| crystal | symmetry | system | theory | remark | result |
|---|---|---|---|---|---|
| L12 Cu3Ag | Pm-3m | neutral Cu on the Ag site, 32-atom supercell | r²SCAN | - | density of electronic states g(E) within roughly 0.4 eV on either side of the Fermi level 0.296 states/eV per atom |
| LiMg7 | P-6m2 | substitutional Ag on the Mg site (site 1 of 4), 1/28 substitution | GGA-PBEsol | - | lattice parameter along the a axis 3.163 Å; cell length c 19.99 Å; ⟨d_NN⟩ (dopant site, 12-fold coordination) 3.093 Å; per-atom volume change ΔV/V_0 -1.879 % |
| ordered Na0.5Li0.5Ba0.5Sr0.5H3 | I-4m2 | - | r2SCAN+D3(BJ) | doubtful: it includes the strain energy of another functional's geometry | mixing enthalpy with respect to Fm-3m NaLiBa2H6 and Fm-3m NaLiSr2H6 5.129 meV atom⁻¹ |
| Fe5Co2Pt2Ni | P2/m | - | r²SCAN | - | calculated band gap 0.0 eV |